First-principles data

| Crystal | System | Theory | Remark | Result |
|---|---|---|---|---|
| CH3N(ads) → CH3(ads) + N(ads) on Al/Cu-terminated η2-CuAl(001) in the b < c < a axis setting | - | r2SCAN+rVV10//rev-vdW-DF2 | not checked against measurements | ΔrE for separately adsorbed species -0.40 eV |
| amorphous Al2O3 slab with an areal density of 7.2 OH per nm² | etch step *Al + *OH + HF(g) → *Al-F + H2O(g) (HF turning OH into H2O), 1.11 nm² supercell | RPBE//r2SCAN+rVV10 | not checked against measurements; one patch of a glass that a learned potential made; the surface is metastable, as it has a lower form | lowest reaction energy found among the sites, separated reactants to separated products -0.76 eV |
| porous OSG (SiCOH) network of composition Si27C18O45H54 with three Si atoms for every two methyl groups | reaction Si-CH3 + CH3OH → Si-OCH3 + CH4 of one molecule with one Si-CH3 bond, attack on Si bonded to 3 O and 1 C, cleaving one 1.84 Å bond to C that carries 3 H and 1 Si, at 111°, 111° and 112° to that bond, site chosen for low TS energy | PBE0-D3(BJ) on r2SCAN+rVV10 geometries | the same calculation in r2SCAN+rVV10 missed its lab check on reaction energies; the glass is a bond-switching model | overall reaction energy from the separated molecule and glass to the reacted glass and gaseous by-product (negative if exothermic) -1.18 eV |
| the reaction HCOOH* → HCO* + OH* on Ir(111) precovered with 2.9 CH2CHCH2 per nm² | 1.03 nm² cell | r2SCAN+rVV10//rev-vdW-DF2 | not checked against measurements | ΔrE for separately adsorbed species -0.19 eV |
| (01-12) InF3 | ligand transfer F* + Ga(NMe2)3 → NMe2* + GaF(NMe2)2, which hands NMe2 to a top In atom (originally bonded to 6 F), 1.17 nm² supercell | rev-vdW-DF2//r2SCAN+rVV10 | not checked against measurements; a structure isn't fully relaxed; its electronic state is in doubt; the product has a lower form | ΔE_rxn (separated reactants → separated products) 0.78 eV; E_des(product) 2.79 eV |
| SiH2Cl2* scission to SiHCl2* + H* on Si-terminated IrSi (011) (axis convention b < a < c) precovered by 8.9 Cl nm⁻² | supercell area of 1.57 nm² | r2SCAN+rVV10//rev-vdW-DF2 | not checked against measurements; the layer rearranges into a higher form than its reference, and a lower one may exist; an adsorbed state may be short-lived | ΔrE for separately adsorbed species -0.95 eV |
| AlCl3* → AlCl2* + Cl* on Mo(110) | - | r2SCAN+rVV10//rev-vdW-DF2 | this method puts whole depositions too far uphill | ΔrE for separately adsorbed species -0.43 eV |
| reaction Hf(MeCp)* → Hf(cyclo[C(CH2)CHCHCHCH])* + H* on Hf/N-terminated HfN(100) | - | rev-vdW-DF2 | this method puts whole depositions too far uphill | ΔrE for separately adsorbed species -0.35 eV |